Computed values

Within PBE0, a neutral vacant gallium site (Va_Ga) (site 3 of 3) in In3Ga3As2Sb4 (P3m1) (supercell size: 36 atoms) (remark: doubtful) is found to have a net spin moment of the cell of 1 μB. Within PET-OMAD-S (machine-learned potential), a vanadium substitutional on zirconium in L12 ZrAl3 (site fraction 1/8) is found to have a substitution energy of 1.61 eV. Pt2Ag3 (R-3m) was studied in r²SCAN, where its density of states within about 0.4 eV of the Fermi level equals 0.375 states/eV per atom. The (010) surface of IrGaAl4 (I41/amd) (4.2 Å film) was studied in HSE, where its density of states within about 0.2 eV of the Fermi level equals 0.370 states/eV per atom. Within PBEsol+DMFT, MoIrCo2 (P4/mmm) is found to have a largest lasting moment of a d shell in the paramagnet of 0.322 μB and a largest instantaneous moment of a d shell of 1.761 μB. Within LDA, the Cu5Al2Si (100) surface (I4/mmm) (9.4 Å thick) is found to have a calculated band gap of 0.00 eV. Within GGA-PBEsol, ordered Sn0.5Si0.5 (P21) is found to have a volume of 22.6 Å³ per atom. Within mBEEF, the NbPd2 (100) surface (I4/mmm) (5.0 Å thick) is found to have a work function of 4.26 eV.